Si in No. 227, zirconium on the silicon site at the undissociated screw dislocation, Burgers vector 1/2⟨110⟩, line along ⟨110⟩, core structure: glide set, reconstructed with a double period, one defect per 15.4 Å of line by HSE06 on r2SCAN geometries (remark: not checked against measurements) -> ground-state charge of the core-segregated defect with EF at the middle of the band gap 0.00 e, ground-state charge of the defect in bulk material away from the dislocation, EF at the middle of the band gap 0.00 e